{"compound": "C1 Ge1 Ta2", "space_group": "P63/mmc", "method": "LDA", "volume per atom [Å3/atom]": 13.6}
{"compound": "Ca1 F6 K2 Na1", "space_group": "Fm-3m", "system": "at a pressure of 6 GPa", "method": "PBEsol", "volume per atom [Å3/atom]": 14.8}